Computed values

We ran HISS on an O vacancy with added F near the interface of amorphous SiO2 on amorphous InGaZnO4 (model 2) (0.5 Å into the amorphous InGaZnO4 from interface 1) (remark: one site in one model; shallow levels aren't counted) and found that its stable defect charge from VBM to CBM of amorphous InGaZnO4 is 1 e.